At the GGA-PBEsol level, NbB4 in C2/m, monoclinic shows a K_0 of 255 GPa. At the MACE-MPA-0 (machine-learned potential) level, YCu2Si2 in Fmmm shows a K_0 of 116 GPa. According to GGA-PBEsol, Ca2LaAu2 in P4/mbm, tetragonal has a K_0 of 51 GPa. At the HSE level, K3Au3As2 in R-3m, rhombohedral shows a K_0 of 23 GPa. At the PBEsol+D3 level, ordered Cd0.2Hg0.8Te in I-4, tetragonal shows a K_0 of 51 GPa. According to SevenNet-0 (machine-learned potential), U2Co3Ge in P63/mmc, hexagonal has a K_0 of 171 GPa. According to GGA-PBEsol, ordered Mg0.5Zn0.5La in P4/mmm, tetragonal has a K_0 of 43 GPa. According to HISS, ordered Sr0.5Ca0.5F in R-3m, rhombohedral has a K_0 of 45 GPa. According to GGA-PBEsol, Ca3ZnAl3Ge2 in P-62m, hexagonal has a K_0 of 61 GPa. According to PET-OMat-S (machine-learned potential), Sc3HfC2S2 in P3m1, trigonal has a K_0 of 134 GPa. At the PET-OMAD-S (machine-learned potential) level, Ca3IrAl3Si2 in P-62m, hexagonal shows a K_0 of 76 GPa. At the GGA-PBEsol level, barium gallate in Fd-3m, cubic shows a K_0 of 135 GPa.